First-principles data

Compound, Symmetry, Case, Theory, Result
Heusler ZrNi2Ga, #225, "(110) face, t_film = 4.3 Å", PBEsol, work function φ 3.85 eV
ordered In0.25Ga0.125Al0.625N, #8, -, HSE06, computed maximum gap around the Fermi energy 3.183 eV; computed energy of the lowest unoccupied state relative to the highest occupied state 3.183 eV
ordered CaNbSn0.5Ge0.5, #63, -, LDA, DOS near EF (about ±0.4 eV) 0.645 states/eV per atom
Sc3RhAu2, P4/mmm, "(110) surface, 9.3 Å film", r²SCAN, average nearest-neighbor distance 2.760 Å; vertical distance between the film's topmost and bottommost nuclei 7.189 Å; shortest interatomic distance 2.583 Å
SrGe2As2, #166, "nanosheet, 3 ML", HSE06, ionization potential (IP) 3.96 eV
Hf2CuGe2, C2/m, "(001) surface, 8.6 Å film", r²SCAN+SOC, γ_surf 1.82 J/m^2
Hf2NbCN2, #107, "(110) face, t_film = 4.5 Å", r²SCAN, average nearest-neighbor distance 2.158 Å; vertical distance between the film's topmost and bottommost nuclei 2.433 Å; shortest interatomic distance 2.081 Å
Mg2Sc2Ag3Zn, #115, "neutral Ag on the Mg site, supercell size: 32 atoms", r²SCAN, DOS near EF (about ±0.4 eV) 0.559 states/eV per atom
LaPd4Sn6, #121, "(001) face, t_film = 5.0 Å", PBEsol, work function φ 4.31 eV
K2B4BiPO12, P-1, -, PBEsol, formation energy per atom -2.06 eV/atom
silver metaborate, #122, "(110) face, t_film = 14.8 Å", LDA, computed energy band gap 1.26 eV
HgMnF6, R-3, -, LDA, largest atomic spin magnetic moment 2.819 μ_B